Calculated properties

Ga-on-Hf substitutional defect near the amorphous HfO2/amorphous InGa3Zn2O8 heterointerface, interface 2, depth 1.5 Å into a-HfO2, 6 oxygen neighbors by r2SCAN meta-GGA (remark: one site in one model; shallow levels aren't counted; includes a wider rearrangement of the stack) -> stable charge state at the VBM of amorphous InGa3Zn2O8 1 e, stable charge state at the CBM of amorphous InGa3Zn2O8 -1 e